DFT results

α-cristobalite SiO₂(101) terminated by 4.9 non-geminal single silanol groups per nm², reaction O-SiH(NMe2)2* + H2O → O-SiH(NMe2)(OH)* + HNMe2 (co-reactant's ligand exchange; following O-H* + SiH(NMe2)3 → O-SiH(NMe2)2* + HNMe2; the grafted Si is bonded to one O of the surface), in-plane supercell area 1.63 nm²; ωB97M-V//r²SCAN+rVV10 with a CCSD(T) cluster correction (remark: not checked against measurements); adsorption energy before reaction (negative if bound) -0.71 eV
α-PbO₂-type TiO₂ supercell (12 formula units) containing 1 Be on the Ti sublattice and 1 oxygen vacancy, most stable arrangement identified, cell fully relaxed at 0 GPa; r²SCAN+rVV10 (remark: this method missed its lab check; these methods wrongly put other TiO2 phases below rutile; the α-PbO2-type cell's phonons weren't tested); energy relative to the rutile phase -10.7 meV per formula unit